Computed values

Compound, Symmetry, System, Functional, Remark, Result
MgZnAl, Cmcm, -, GGA-PBEsol, -, mean density of states in a window of roughly ±0.2 eV centred on E_F 0.340 states/eV per atom; orientationally averaged unscreened plasma frequency 7.906 eV; mean ρ_0 × λ over crystal directions 9.153 10⁻¹⁶ Ω m²
TaMoCo6, P4/mmm, -, r²SCAN, -, volumetric mass density 11.45 g cm⁻³; average nearest-neighbour interatomic distance 2.504 Å; a-axis length 3.576 Å; c-axis lattice parameter 7.153 Å; mean Mo-site bond distance (CN = 12) 2.507 Å
NSe2O, P-1, at 2 GPa, PET-OMat-S+D3(BJ) (machine-learned potential), without LO-TO splitting, highest phonon wavenumber at q = 0 (without LO–TO splitting) 767 1/cm
Pb4S2SeTe, P4mm, -, SevenNet-0 (machine-learned potential), -, volume per atom 30 Å³/atom